Simulation summary

RPBE on rescaled rev-vdW-DF2 geometries predicts that a layer of atomic F on the Si-terminated tetragonal MoSi2(112) surface (4.8 F atoms/nm²) (remark: the same calculation in rev-vdW-DF2 missed its lab check on pure metals) has a mean adsorption energy per F atom (F taken from gaseous HF minus ½ H2, negative if exothermic) of -1.43 eV.

RPBE on rescaled rev-vdW-DF2 geometries predicts that a layer of atomic F on the Al/Ni-terminated NiAl(110) surface (10.0 F atoms/nm²) (remark: the same calculation in rev-vdW-DF2 missed its lab check on pure metals; metastable, as a structure with a displaced host atom lies lower) has a mean adsorption energy per F atom (F taken from gaseous HF minus ½ H2, negative if exothermic) of -0.79 eV.

BEEF-vdW on rescaled rev-vdW-DF2 geometries predicts that a layer of atomic F on the Al/Ir-terminated IrAl(110) surface (9.8 F atoms/nm²) (remark: the same calculation in rev-vdW-DF2 missed its lab check on pure metals; the layer reconstructs the surface, and other reconstructions may be lower) has a mean adsorption energy per F atom (F taken from gaseous HF minus ½ H2, negative if exothermic) of -0.80 eV.

RPBE on rescaled rev-vdW-DF2 geometries gives a layer of atomic F on the Al/Sc-terminated Al3Sc(111) surface (4.6 F atoms/nm²) (remark: the same calculation in rev-vdW-DF2 missed its lab check on pure metals) a mean adsorption energy per F atom (F taken from gaseous HF minus ½ H2, negative if exothermic) of -1.49 eV.

r²SCAN+rVV10 on rescaled rev-vdW-DF2 geometries gives a layer of atomic F on the Al-terminated θ-CuAl2(001) surface (9.6 F atoms/nm²) (remark: the same calculation in rev-vdW-DF2 missed its lab check on pure metals; the layer reconstructs the surface, and other reconstructions may be lower) a mean adsorption energy per F atom (F taken from gaseous HF minus ½ H2, negative if exothermic) of -2.05 eV.

BEEF-vdW on rescaled rev-vdW-DF2 geometries gives a layer of atomic F on the Ni/Si-terminated NiSi(111) surface (axes b < a < c, 5.2 F atoms/nm²) (remark: the same calculation in rev-vdW-DF2 missed its lab check on pure metals) a mean adsorption energy per F atom (F taken from gaseous HF minus ½ H2, negative if exothermic) of -1.57 eV.

rev-vdW-DF2 predicts that a layer of atomic F on the Ir(111) surface (10.3 F atoms/nm²) (remark: this method missed its lab check on pure metals) has a mean adsorption energy per F atom (F taken from gaseous HF minus ½ H2, negative if exothermic) of 0.27 eV.

BEEF-vdW on rescaled rev-vdW-DF2 geometries gives a layer of atomic F on the Mo(110) surface (5.3 F atoms/nm²) (remark: the same calculation in rev-vdW-DF2 missed its lab check on pure metals) a mean adsorption energy per F atom (F taken from gaseous HF minus ½ H2, negative if exothermic) of -1.35 eV.